Computed values

We ran HSE06-D3(BJ)//r²SCAN+rVV10 on the reaction Ru(cymene)(chd·H)* + H2 → RuH(cymene)(chd·H)* + H* (with that H on an atom that held the fragment) on O-Ru(cymene)(chd·H)*-decorated amorphous SiO$_{2}$ (4.1 OH per nm²), made by O-H* + Ru(cymene)(chd) → O-Ru(cymene)(chd·H)* (1.45 nm² cell) (remark: not checked against measurements; a product has no bond to the surface, and might desorb; one patch of a glass that a learned potential made; other bonds change too; the precursor's own reaction is doubtful; the slab has a lower form) and found that its ΔE, separated reactants → adsorbed products is -0.82 eV.
When the reaction Hf(NMe2)4 → C8H23HfN4* + H* (by C-H scission; Hf(NMe2)4 = tetrakis(dimethylamido)hafnium) at a full inhibitor layer of 1-hexene (bound by BuCHCH2 → C6H11* + ½ H2; 4.4 per nm²), less one molecule per cell, on bare Ru(0001) (1.57 nm² cell, gas at 10 Pa) is calculated with transition-state theory on optB88-vdW//r²SCAN+rVV10 (remark: not checked against measurements; with estimated vibrations), the Arrhenius E$_{a}$ of the reaction from the adsorbed state at 250 °C is 1.25 eV, the log10 of the forward rate constant from the adsorbed state (s⁻¹) at 250 °C is -3.4, the common logarithm of the rate coefficient for the reverse process (per second) at 250 °C is 7.3 and the log10 of the reactive sticking coefficient at 250 °C is -10.5.
We ran transition-state theory on ωB97M-V//r²SCAN+rVV10 on the reaction O-H* + Ru(EtCp)2 → O-Ru(EtCp)* + EtCpH (Ru(EtCp)2 = bis(ethylcyclopentadienyl)ruthenium) on hydroxylated m-HfO$_{2}$($\bar{1}$11) (2.3 terminal OH/nm², 2.3 bridging OH/nm²) (1.31 nm² cell, gas at 10 Pa) (remark: r2SCAN+rVV10 missed its lab check on sticking probabilities) and found that its Arrhenius E$_{a}$ of the reaction from the adsorbed state at 250 °C is 2.35 eV, its log10 of the forward rate constant from the adsorbed state (s⁻¹) at 250 °C is -9.9, its common logarithm of the rate coefficient for the reverse process (per second) at 250 °C is 8.2 and its log10 of the reactive sticking coefficient at 250 °C is -17.2.
When the reaction [C8H18O3P]* + Ru(tmm)(CO)3 → [C8H18O3P]Ru(tmm)(CO)2* + CO (Ru(tmm)(CO)3 = tricarbonyl(trimethylenemethane)ruthenium) at a full inhibitor layer of octylphosphonic acid (bound by OctPO3H2 → PC8H18O3* + ½ H2; 5.0 per nm²) on TiN (100), bare (1.78 nm² cell, gas at 10 Pa) is calculated with transition-state theory on rev-vdW-DF2//r²SCAN+rVV10 (remark: not checked against measurements; from a constrained structure, not a true saddle; with estimated vibrations), the Arrhenius E$_{a}$ of the reaction from the adsorbed state at 250 °C is 4.57 eV, the log10 of the forward rate constant from the adsorbed state (s⁻¹) at 250 °C is -32.8 and the log10 of the reactive sticking coefficient at 250 °C is -48.5.
When the reaction [C6H12BO2]* + HfCl4 → Cl* + [C6H12BO2]HfCl3* at a full inhibitor layer of pinacolborane (bound by HBpin → BC6H12O2* + ½ H2; 2.7 per nm²) on clean Cu(111) surface (1.48 nm² cell) is calculated with r²SCAN+rVV10, the d(Hf–O) of the reacting pair at the TS is 2.23 angstrom, the d(Hf–Cl) of the reacting pair at the TS is 3.06 angstrom and the d(Cl–Cu) of the reacting pair at the TS is 2.56 angstrom.
We ran transition-state theory on optB88-vdW//r²SCAN+rVV10 on the reaction MoO2(acac)2 → C10H13MoO6* + H* (by C-H scission; MoO2(acac)2 = bis(acetylacetonato)dioxomolybdenum) at a full inhibitor layer of bis(dimethylamino)dimethylsilane (bound by SiMe2(NMe2)2 → SiC4H12N* + C2H6N*; 1.3 per nm²), less one molecule per cell, on clean W(110) surface (1.48 nm² cell, gas at 10 Pa) (remark: not checked against measurements; assumes that the H is carried off; with estimated vibrations) and found that its log10 of the net rate per site in s⁻¹ at 150 °C, ignoring competing reactions is 4.2, its log10 of the net rate per site in s⁻¹ at 250 °C, ignoring competing reactions is 4.1 and its log10 of the net rate per site in s⁻¹ at 350 °C, ignoring competing reactions is 4.1.